First-principles data

Compound & Space group & System & Functional & Remark & Result & measured \\
\hline
ordered CdS0.75Se0.25 & P3m1, trigonal & neutral S interstitial, 32-atom cell, μ_i = μ_i(pure element) & DFT-PBE & - & formation energy 1.5 eV & - \\
TeSe & P4/mmm & (110) surface, 17.2 Å film & DFT-PBEsol & - & mean distance to the nearest neighbour 2.821 Å; distance between the film's outermost nuclei 14.52 Å; shortest distance between two atoms 2.753 Å & - \\
ordered NiGe0.5Si0.5(010) surface & P21/m, monoclinic & 5.1 Å thick film & DFT (LDA) & doubtful: it includes the strain energy of another functional's geometry & surface energy 2.1 J/m² & - \\
rutile SnO2 & P42/mnm & (100) surface, 4.8 Å film & DFT-r2SCAN & doubtful: it includes the strain energy of another functional's geometry & surface energy 1.5 J/m² & - \\
Hf2TaS5Se & P3m1, trigonal & neutral S monovacancy (site 2 of 5), 36-atom cell, μ_i = μ_i(pure element) & PBE+D3(BJ) & - & formation energy 4.2 eV & - \\
Lu3ScS4 & Pm-3m, cubic & - & DFT-PBEsol & doubtful: it includes the strain energy of another functional's geometry & energy of mixing from ScS and LuS in the Fm-3m structure 4.197 meV/atom & - \\
CoNi3 & I4/mmm & - & PET-OMat-S (machine-learned potential) & - & bulk modulus 192 GPa & - \\
lithium nitride hydride (Li4NH) & I41/a, tetragonal & (110) surface, 5.1 Å thick film & DFT-r2SCAN & - & distance between the film's outermost nuclei 4.241 Å; shortest distance between two atoms 1.852 Å & - \\
ordered Ca0.25Sr0.75(111) surface & Pm-3m, cubic & 3.4 Å thick film & DFT-PBE & doubtful & density of states within about 0.2 eV of the Fermi level 1.300 states/eV per atom & - \\
lonsdaleite germanium(11-20) surface & - & film thickness: 4.0 Å, termination: H & DFT-r2SCAN & - & electron affinity 2.5 eV & - \\
Sb4Se3TeS2 & Cm & - & PET-MAD-S 1.6+D3(BJ) (machine-learned potential) & - & bulk modulus 28 GPa & - \\
Au2In3Sn & R3m, rhombohedral & - & PET-OMAD-S (machine-learned potential) & - & formation energy -0.2 eV per atom & - \\
Mg2CdZn3O6 & P3m1, trigonal & neutral Cd-on-Mg antisite (site 1 of 2), 36-site supercell & HSE06@PBE & - & calculated widest gap near the Fermi level 1.946 eV; calculated gap between filled and empty levels 1.946 eV & - \\
ordered Mg0.5Hg0.5I2 & P21/m, monoclinic & - & PET-OMAD-S+D3(BJ) (machine-learned potential) & - & bulk modulus 18 GPa & - \\
molybdenum phosphide (MoP) & - & slab model of the (11-20) surface, approx. thickness 10 Å, N instead of the outermost P & DFT-PBEsol & - & calculated band gap 0.0 eV & - \\
cadmium(II) chloride (CdCl2) & P-4m2, tetragonal & nanosheet, number of layers: 2 & HSE06@PBE & - & ionization potential 8.9 eV & - \\
Ti2CN & Pmmn, orthorhombic & - & r2SCAN+SOC & - & density of states within about 0.4 eV of the Fermi level 0.287 states/eV per atom & - \\
NbTi3Si4 & Pmmm, orthorhombic & neutral Si monovacancy (site 1 of 2), biaxial ε_∥ = +1%, (001) plane in the ordered lattice's basis, cell size 32 atoms, μ_i at pure-element values & PET-MAD-S 1.6 (machine-learned potential) & - & formation energy 1.4 eV & - \\
SnHfSi2O8 & Imm2, orthorhombic & - & DFT-PBE & - & density 6.394 g/cm³; mean distance to the nearest neighbour 1.822 Å; lattice constant a 6.430 Å; lattice constant b 6.502 Å; lattice constant c 5.980 Å; mean distance from Si to its 4 nearest neighbours 1.786 Å & - \\
FeCoB2 & Amm2 & - & DFT-PBE & - & calculated band gap 0.0 eV & - \\
ordered In0.8Al0.2As0.8Sb0.2 & Cm, monoclinic & - & DFT-PBEsol & - & calculated gap between filled and empty levels 0.000 eV & - \\
Ti3CN2 & P-3m1, trigonal & O-on-N substitution, substituted fraction x = 1/8 & DFT-PBE & - & lattice constant a 3.031 Å; lattice constant c 7.410 Å; mean distance from the doped site to its 6 nearest neighbours 2.212 Å; change in volume per atom 0.372 % & - \\
Sc5InN6 & P-3m1, trigonal & neutral Sc monovacancy (site 1 of 3), 36-site supercell & DFT-HSE06 & doubtful & net spin moment of the cell 0.500 μB; largest spin moment on one atom 0.091 μB & - \\
molybdenum disulphide (MoS2) & - & As-on-S substitution in a sheet, substituted fraction x = 1/24 & DFT-PBE & - & work function 5.9 eV & - \\
gold (Au) & I4/mmm, tetragonal & Zn substitutional, +1.6% biaxial strain in the (001) plane, 1/27 doping & DFT-PBE & doubtful: it includes the strain energy of another functional's geometry & substitution energy -0.3 eV & - \\
rutile vanadium dioxide & - & - & DFT-PBEsol & doubtful & formation energy -2.4 eV per atom & formation enthalpy = -713 kJ/mol (tetragonal) \\
gallium(III) nitride (GaN) & - & (10-10) surface, 5.5 Å thick film & Tersoff (force field) & - & surface energy 1.9 J/m² & - \\
magnesia (MgO) & - & (001) surface, 6.3 Å thick film & PW91 & - & ionization potential 5.3 eV & MgO (Fm-3m): ionisation energy = 6.7 eV (MIES) \\
ordered Mg0.625Zn0.375Se0.75Te0.25 & P1, triclinic & - & PET-OMat-S+D3(BJ) (machine-learned potential) & - & formation energy -0.9 eV per atom & - \\
titanium disilicide (TiSi2) & - & slab model of the (001) surface, ≈8-Å-thick layer & DFT-PBE & - & work function 3.8 eV & - \\
MgPb4SnSe2S4 & Pm, monoclinic & - & DFT-PBE & - & formation energy -0.6 eV per atom & - \\
cubic indium(III) nitride(110) surface & - & 10.6 Å thick film & DFT (LDA) & - & calculated smallest direct gap 0.536 eV & bulk InN (zincblende, F-43m): band gap = 0.61 eV (direct) \\